compound & space group & method & result & lab value \\
\hline
K4PoSe & P4/mmm & r2SCAN+rVV10 shifted to the HSE06 gap & n(E ⊥ c) at 589 nm 2.05; refractive index n in the crystallographic c direction at λ = 589 nm 2.06 & - \\
VTiO$_4$ & Pmn2$_1$ & r2SCAN+U shifted to the HSE06 gap & refractive index for 589 nm light polarised parallel to the a-axis 2.42; refractive index for 589 nm light polarised parallel to the b-axis 2.52; refractive index n in the crystallographic c direction at λ = 589 nm 2.33 & - \\
K$_2$PtC$_2$O$_6$ & C2/m & r2SCAN shifted to the HSE06 gap & refractive index n for 589 nm light polarised at 12° to the c axis 1.63; n (λ = 589 nm, E at 14° to a) 1.71; refractive index for 589 nm light polarised parallel to the b-axis 1.82 & - \\
Fr$_2$SeI$_4$ & I4/mmm & r2SCAN+rVV10 shifted to the HSE06 gap & n(E ⊥ c) at 589 nm 2.56; refractive index n in the crystallographic c direction at λ = 589 nm 1.76 & - \\
CsPu2Cl7 & Cmmm & r2SCAN+rVV10 shifted to the HSE06 gap & refractive index for 589 nm light polarised parallel to the a-axis 1.73; refractive index for 589 nm light polarised parallel to the b-axis 1.74; refractive index n in the crystallographic c direction at λ = 589 nm 1.71 & CsPu2Cl7 (phase not stated): refractive index 1.85 (at 589 nm) \\
TaFeTe$_2$ & Cm & r2SCAN+rVV10 shifted to the HSE06 gap & refractive index n for 589 nm light polarised at 5° to the c axis 3.17; refractive index for 589 nm light polarised parallel to the b-axis 3.78; refractive index at 589 nm for light polarized almost perpendicular to the bc plane 4.05 & - \\
RbH2PO4·H2O & P21/c & r2SCAN shifted to the HSE06 gap & n (λ = 589 nm, E at 38° to a) 1.50; refractive index n for 589 nm light polarised at 24° to the c axis 1.51; refractive index for 589 nm light polarised parallel to the b-axis 1.51 & - \\
C14H15NO2 & Aea2 & r2SCAN+rVV10 shifted to the HSE06 gap & refractive index for 589 nm light polarised parallel to the a-axis 1.63; refractive index for 589 nm light polarised parallel to the b-axis 2.07; refractive index n in the crystallographic c direction at λ = 589 nm 1.85 & - \\
CoCaRbBr$_5$ & C2/c & r2SCAN+U+rVV10 shifted to the HSE06 gap & n (λ = 589 nm, E at 11° to a) 1.74; refractive index for 589 nm light polarised parallel to the b-axis 1.76; refractive index n for 589 nm light polarised at 12° to the c axis 1.77 & - \\
BiMnBaF & P4/nmm & r2SCAN+rVV10 shifted to the HSE06 gap & n(E ⊥ c) at 589 nm 3.40; refractive index n in the crystallographic c direction at λ = 589 nm 3.14 & - \\
CuLiCsBr$_4$ & P-1 & r2SCAN+rVV10 shifted to the HSE06 gap & n (λ = 589 nm, E at 14° to a) 2.14; refractive index n for 589 nm light polarised at 16° to the c axis 2.23; n(589 nm) at 18° from the b axis 2.33 & - \\
NaLaBe2H8 & #147 & r2SCAN shifted to the HSE06 gap & n(E ⊥ c) at 589 nm 1.94; refractive index n in the crystallographic c direction at λ = 589 nm 1.89 & - \\
CuGdCaSeS$_2$ & Cmcm & r2SCAN shifted to the HSE06 gap & refractive index for 589 nm light polarised parallel to the a-axis 2.73; refractive index for 589 nm light polarised parallel to the b-axis 2.64; refractive index n in the crystallographic c direction at λ = 589 nm 2.73 & - \\
MgCaSe$_2$ & R-3m & r2SCAN shifted to the HSE06 gap & n(E ⊥ c) at 589 nm 2.48; refractive index n in the crystallographic c direction at λ = 589 nm 2.49 & - \\
CeLi$_2$S$_3$ & C2/c & r2SCAN shifted to the HSE06 gap & n (λ = 589 nm, E at 3° to a) 2.88; refractive index for 589 nm light polarised parallel to the b-axis 3.01; refractive index at 589 nm for light polarized nearly perpendicular to the ab plane 3.11 & - \\
VMnMg$_2$O$_6$ & P1 & r2SCAN+U shifted to the HSE06 gap & n (λ = 589 nm, E at 28° to a) 2.72; refractive index n for 589 nm light polarised at 40° to the c axis 2.83; n(589 nm) at 55° from the b axis 3.55 & - \\